Computed values

bare Pnma-NiSi(010) (shortest cell edge along b), surface Si atom (bonded to 4 Ni and Si, and to C of the adsorbate; 0.1 Å above the adsorbate-free surface's top heavy atom; one of 2 alike) beside intact adsorbed hexafluorobutadiene, coverage = 0.89/nm2 by PBEsol ΔSCF on r2SCAN+rVV10 geometries (remark: its lab check passed, but had no case like this; the thin slab distorts; the surface is metastable, as it has a lower form; at best metastable, as a reacted form is lower) => core-level Si 2p3/2 binding energy (from the Fermi level, calibrated to one measured line) 99.47 eV, core-level Si 2p3/2 binding-energy shift (relative to the substrate's own line) -0.29 eV
niobium disilicide (NbSi₂) in P6₂22, #180, interstitial chlorine (Clᵢ) by PBEsol (remark: not checked against measurements; a host atom left its site as it relaxed) => formation energy relative to that of Cl's most stable site (extreme Nb-rich limit, where a native defect costs no energy) 4.72 eV, formation energy relative to that of Cl's most stable site (extreme Si-rich limit, where a native defect costs no energy) 3.69 eV, formation energy relative to that of Cl's most stable site (chemical potentials midway between their two extremes) 3.63 eV
NH₂/NH₃-terminated AlN(0001) (3:1 ratio, all topmost Al sites occupied), etch step *Al + *NH2 + HCl(g) → *Al-Cl + NH3(g) (HCl turning NH2 into NH3), in-plane cell area of 1.00 nm² by HSE06-D3(BJ)//r2SCAN+rVV10 (remark: one edge is a state of the slab's back; other bonds change too; the polar slab has an unscreened field) => calculated gap of the thin slab with its surface states (after the step, with any gaseous product gone) 2.40 eV, highest occupied level of the slab (after the step, with any gaseous product gone, relative to vacuum) -5.41 eV, lowest unoccupied level of the slab (after the step, with any gaseous product gone, relative to vacuum) -3.01 eV
polar o-HfO₂ (101) (bulk Pmn2_1, free-standing slab, 2 cation layers), hkl for a 3.4 × 5.1 × 3.8 Å cell, adsorbate-free, P+ and P− faces assigned as cut by HSE06 on r2SCAN+rVV10 geometries (remark: not checked against measurements; the film left that phase as it relaxed, and what it became depends on the search; the k-mesh can miss a band edge) => ionisation energy (polarization's positive face) 8.32 eV, ionisation energy (polarization's negative face) 8.32 eV, electron affinity (polarization's positive face) 2.40 eV, electron affinity (polarization's negative face) 2.40 eV, calculated band gap (counting any surface states) 5.9 eV
Zn,O-codoped wurtzite GaN with 4.17% of the cation sites occupied by Zn and 4.17% of the anion sites by O, relaxed lattice parameters and positions (zero stress), one Ga₄₆Zn₂N₄₆O₂ SQS, no configurational averaging by r2SCAN+rVV10 (remark: not checked against measurements) => static permittivity perpendicular to c (at fixed strain) 9.61, static permittivity along c (at fixed strain) 10.61
reaction SeOF₂(g) → SeOF(g) + F(g) by ωB97M-V//ωB97X-D3(BJ) (remark: not checked against measurements) => bond dissociation energy at 0 K 3.68 eV
dehydrated amorphous SiO₂ with strained, exposed Si sites and 1.4 free OH/nm², F atom (bonded to Si of the surface) of reacted WF6 (split into F5W (on O) and F (on Si)), coverage = 0.69/nm2 by r2SCAN ΔSCF on r2SCAN+rVV10 geometries (remark: its lab check passed, but had no case like this; one small patch, and a learned potential made the glass; the surface is metastable, as it has a lower form; other products may be lower) => core-level F 1s binding energy (from the vacuum level of the adsorbate-free surface, calibrated to one measured line) 692.64 eV
InGaZnO₄ (amorphous), O atom (bonded to 2 In and 2 Ga; 3.43 Å from the defect) at interstitial H (charge +1; as a hydroxyl; nearest metals In at 2.5 Å, Ga at 2.6 Å, Ga at 2.7 Å, Zn at 2.7 Å and In at 3.0 Å) by r2SCAN (remark: such values missed their lab check; a learned potential made the glass) => quadrupole coupling C_Q of ¹⁷O -2.23 MHz, field-gradient asymmetry η 0.49
wurtzite-type GaN with zinc substituted on 16.7% and zirconium on 16.7% of the cation sites, relaxed lattice parameters and positions (zero stress), one Ga₃₂Zn₈Zr₈N₄₈ SQS, no configurational averaging by HSE06 (remark: not checked against measurements) => electromechanical coupling kt² 7.7 %
the gas-phase dissociation TiCp(OH)2 → TiCp(OH) + OH by ωB97M-V//ωB97X-D3(BJ) (remark: not checked against measurements) => bond dissociation energy at 0 K 4.81 eV
GaAs (F-43m) with Sn on 1.56% of the Ga sites (3.4×10²⁰ cm⁻³), periodic array of neutral dopants, at the undoped r2SCAN lattice, no spin-orbit coupling by LAK on r2SCAN geometries (remark: the same calculation in HSE06 missed its lab check; the Fermi level is uncertain; the sampled k-points may miss some valleys) => Fermi level above the valence band edge 1.874 eV, rise of the absorption edge 0.503 eV
bare (0001)-oriented ruthenium surface, C atom (bonded to 2 H, O and C) of intact adsorbed EtOH, coverage = 0.99/nm2 by RPBE ΔSCF on r2SCAN+rVV10 geometries => core-level C 1s binding energy (from the Fermi level, calibrated to one measured line) 286.26 eV
hydrolysis in aqueous acid (H₃O⁺) of the silicon–nitrogen bond of SiH₂(NH₂)-NHSiH₃ (a cluster representing hydrogen-rich nitride or polysilazane), plus 3 explicit H2O, etchant conc. 1 M, proceeding associatively by DLPNO-CCSD(T)/CBS//B3LYP-D4 plus ωB97M-V/SMD solvation (remark: this method missed its lab check; the change with temperature is unreliable; probably overstates the barrier, as another protonated group would leave first; rough, as its top isn't a saddle; ωB97M-V's Si-N barriers are far below those from measured etch rates) => log10 of the Eyring rate per bond in s⁻¹ (80 °C, 1 mol/L of etchant) 9.0, log10 of the Eyring rate per bond in s⁻¹ (160 °C, 1 mol/L of etchant) 9.0
4H-silicon carbide, vacancy–carbon complex (V(Si)–C(Si)), 4H polytype, charge -1, spin 3/2, on the hexagonal site of Si and the quasi-cubic site of Si, about Cs symmetry, nucleus: Si with 4 C at 1.87 to 1.92 Å, 1.88 Å from the atom with the most spin, mean of 2 alike by HSE06 (remark: the isotropic part lacks core polarization) => isotropic ²⁹Si hyperfine coupling a 12.3 MHz, axial ²⁹Si hyperfine coupling b (A∥ = a + 2b) 0.28 MHz
splitting of the silicon–nitrogen bond of Si(NH₂)₂-NH in the Si(NH₂)₂NH(SiH₂NH)₂ ring, a molecular model of silicon nitride, through H₃O⁺-mediated acid hydrolysis in water, plus 3 explicit H2O, etchant conc. 1 M, proceeding associatively by ωB97M-V/SMD//B3LYP-D4 (remark: this method missed its lab check) => electronic energy of the third intermediate relative to the separated reactants (adduct) -144.3 kJ/mol, electronic energy of the fourth transition state relative to the separated reactants (H transfer) -76.7 kJ/mol, electronic energy of the fourth intermediate relative to the separated reactants (adduct) -78.2 kJ/mol, electronic energy of the fifth transition state relative to the separated reactants (H transfer) -75.7 kJ/mol, electronic energy of the fifth intermediate relative to the separated reactants (adduct) -100.5 kJ/mol, electronic energy of the sixth transition state relative to the separated reactants (Si-N breaks) -89.4 kJ/mol
Si3N4, recoiling N atom, β-Si3N4 structure, off the threefold axes, bonded to 3 Si, 182-atom cell at 0 K, kicked along [-0.03 -0.1 0.13 1], 60° from pointing at a bonded neighbour, on a line that passes 0.3 Å from the Si atom 3.4 Å ahead, one trajectory after a recoil of 56.3 eV by r2SCAN (remark: not checked against measurements) => potential energy over the perfect crystal's (at the trajectory's highest frame) 42.04 eV
rocksalt-structured ZnO with substitutional Ca at a cation fraction of 25%, relaxed lattice parameters and positions (zero stress), one Zn₃₆Ca₁₂O₄₈ SQS, no configurational averaging by LDA (remark: the same calculation in r2SCAN+rVV10 missed its lab check) => energy relative to the wurtzite phase 80.4 meV per formula unit
amorphous Ga-Zn mixed oxide with a molar Ga-to-Zn ratio of 2:1, Ga atom (neighbours O at 1.83, 1.84 and 1.91 Å; H at 1.55 Å; nearest metal Zn at 3.05 Å; 1.55 Å from the defect) at an O vacancy holding two H (charge 0; as two H on metals; the missing O was bonded to 3 Ga; nearest metals Ga at 1.9 Å, Ga at 2.0 Å, Ga at 2.4 Å, Ga at 3.3 Å and Ga at 3.4 Å) by HSE06 ΔSCF on r2SCAN geometries (remark: not checked against measurements; a learned potential made the glass) => core-level Ga 2p binding-energy shift (relative to its element's mean in the defect-free film) 0.06 eV
gas-phase dissociative electron attachment e⁻ + PH2Et → PH2⁻ + C2H5 by CCSD(T)//ωB97X-D3(BJ) (remark: not checked against measurements) => thermochemical threshold energy at 0 K 1.70 eV
monoclinic (P21/c) HfO₂ with Sc on 3.12% of cation sites and F on 1.56% of anion sites, relaxed lattice parameters and positions (zero stress), one Hf₃₁ScO₆₃F SQS, no configurational averaging by HSE06 on r2SCAN+rVV10 geometries (remark: not checked against measurements) => calculated band gap (counting any defect levels) 5.7 eV
O at the Σ13 (431)[1̄11] STGB in fcc Cu, A = 0.98 nm² per solute by RPBE (remark: only its sign in r2SCAN was checked against measurements) => Rice-Wang change in the work of separation per solute atom (negative if embrittling) (solute at its most stable site on either fracture surface) -0.96 eV
amorphous multicomponent oxide with In, Ga and Zn cations in a mole ratio of 3:1:1, Ga atom (neighbours O at 1.85, 1.87, 1.89, 2.05 and 2.06 Å; nearest metal Zn at 2.90 Å), quenched sample no. 3, free of defects by HSE06 ΔSCF on r2SCAN geometries (remark: not checked against measurements; a learned potential made the glass) => core-level Ga 2p binding-energy shift (relative to its element's mean in the defect-free film) 0.06 eV
amorphous phase of ZrO₂, reaction Zr-O + H2O → Zr-OH + H-O of one molecule with one Zr-O bond, for one 1.99 Å Zr–O bond chosen for its low-energy transition state, attacked Zr coordinated by 6 O, leaving O by 2 Zr, Zr–O–Zr angle 119° by r2SCAN+rVV10 (remark: this method missed its lab check on reaction energies; a learned potential made the glass; other bonds change too; the search is unsure in glasses with a metal; the attacked bond doesn't fully break) => reaction energy (from the free gas and the empty glass, negative if favourable) -0.62 eV
SiO2 on the polar faces of Al0.25Ga0.75N, O atom (bonded to 1 Si at 1.64 Å and 2 Ga at 1.96 to 2.25 Å; 0.7 Å into the amorphous SiO2 from the interface at the metal face (0001) of Al0.25Ga0.75N) in a stack by HSE06 ΔSCF (remark: atoms' shifts narrowly missed their lab check; one small model of the interface) => core-level O 1s binding-energy shift (relative to the mean line inside the amorphous SiO2) -0.83 eV
gas-phase ion-pair formation e⁻ + TeHPh → TeH⁻ + Ph⁺ + e⁻ by PBE0-D3(BJ)//ωB97X-D3(BJ) (remark: not checked against measurements) => thermochemical threshold energy at 0 K 8.90 eV
bare (111)-oriented gold surface, ordered monolayer of the thiol C8H18S (R-SH → RS* + ½ H2, R = octyl), surface density 5.49 molecules per nm², 2 in each cell by rev-vdW-DF2 (remark: without the metal adatoms that real thiolates bind; without the herringbone reconstruction) => number of gauche bonds in the tails 0 per cell, mean number of bonds to the surface 2 per molecule, mean bond length from the molecule's S to the surface's Au 2.52 Å
TiN in Fm-3m, W migration by the vacancy mechanism, on Ti's site, paired with a vacancy of Ti by optB86b-vdW on r2SCAN geometries (remark: not checked against measurements; activation energies built on it missed their lab check) => migration barrier (in all three dimensions) 4.46 eV, top of the highest hop in which the guest moves (above the lowest guest-vacancy pair) 4.46 eV
gas-phase dissociation GaCl2(StBu)⁻ → GaCl(StBu) + Cl⁻ by ωB97M-V//ωB97X-D3(BJ) (remark: not checked against measurements) => dissociation energy at 0 K 2.10 eV
gaseous NbOBr, name: bromooxoniobium by ωB97M-V without VV10//ωB97X-D3(BJ) => dipole moment 4.60 D
CH₃CHCH* dissociation to CH₃CCH* + H* over the Ru/Si-terminated CsCl-type RuSi(110) slab by optB88-vdW//rev-vdW-DF2 (remark: not checked against measurements) => reaction energy (each species adsorbed separately) 0.47 eV
elemental silver (Ag) in Fm3̄m, #225, free-standing (111) slab, 0.24 nm thick,, 1-atomic-layer slab, [12̄1] transport direction, 300 K by PBEsol + non-self-consistent spin-orbit coupling on rescaled r2SCAN geometries (remark: not checked against measurements) => ballistic conductance per width (Fermi level shifted by -0.2 eV) 2.84 G₀/nm, ballistic conductance per width (Fermi level shifted by -0.1 eV) 2.88 G₀/nm, ballistic conductance per width (Fermi level shifted by +0.1 eV) 2.95 G₀/nm, ballistic conductance per width (Fermi level shifted by +0.2 eV) 2.99 G₀/nm
InAl7N8 in Cm, interstitial P, an ordered alloy by HSE06 (remark: a lower state may be missing; this method missed its lab check) => lowest stable charge -1 e